First-principles data

1. gas-phase DEA reaction C₂F₃Cl + e⁻ → CF₂CCl⁻ + F, parent molecule: chlorotrifluoroethylene: B2GP-PLYP-D3(BJ)//ωB97X-D3(BJ) (remark: not checked against measurements) thermochemical threshold Eth(0 K) 2.58 eV
2. gas-phase dissociative ionization e⁻ + RhH(chd) → RhH + chd⁺ + 2 e⁻, chd: 1,3-cyclohexadiene: B2GP-PLYP-D3(BJ)//ωB97X-D3(BJ) (remark: not checked against measurements) thermochemical threshold Eth(0 K) 10.48 eV
3. gas-phase dissociative attachment (e + GaF₃(CO) → CO + GaF₃⁻): ωB97M-V//ωB97X-D3(BJ) (remark: not checked against measurements) thermochemical threshold Eth(0 K) -1.38 eV
4. gas-phase ion-pair formation e⁻ + ZnMe(NEtMe) → Zn(NEtMe)⁺ + CH3⁻ + e⁻: CCSD(T)//ωB97X-D3(BJ) (remark: not checked against measurements) thermochemical threshold Eth(0 K) 10.59 eV